[DFT-r2SCAN] Mo3MnC2 (space group Pc): density = 8.41 g/cm3, energy above the convex hull of competing phases = 25 meV per atom, cohesive energy of the solid = 5.99 eV/atom, N(EF) = 0.44 per eV per atom
[r2SCAN+U] Cr2Mo4O9 (space group No. 165): maximum on-site magnetic moment = 2.43 μ_B, saturation magnetic polarisation Js = 0.00 T, ferromagnetic stabilization energy relative to the lowest competing magnetic order = -192 meV per magnetic atom
[r2SCAN+rVV10] PdTe2O5 (space group P-421m), (001) surface: valence band maximum below the vacuum level = 5.44 eV
[DFT-r2SCAN] BaMo2O7 (space group P-1): density = 4.74 g/cm3, energy above the convex hull of competing phases = 35 meV per atom, cohesive energy of the solid = 5.77 eV/atom
[DFT-r2SCAN] YMnC (space group No. 134), (102) slab: E_surf = 1.59 J/m²
[PET-MAD, harmonic, on a structure that the potential relaxed and DFT didn't] Ag5PO4 (space group No. 2): frequency of the softest zone-centre optic mode with a machine-learning interatomic potential (negative when imaginary) = 9 cm⁻¹, ML-potential frequency of the top Gamma-point phonon excluding the LO shift = 1010 cm⁻¹, phonon ω_min over cell-doubling q (ML potential, < 0 if imaginary) = 4 cm⁻¹, imaginary soft-mode frequency from an ML potential (most negative value, 0 if none) = 0 cm⁻¹, phonon ω_max (MLIP) = 1010 cm⁻¹, average vibrational frequency calculated with a machine-learned force field = 290 cm⁻¹
[r2SCAN+rVV10] CuAu2GeP2 (space group No. 7): ΔHf = -0.05 eV/atom
[r2SCAN+U] CoFeVO5 (space group No. 62): ΔHf = -1.88 eV/atom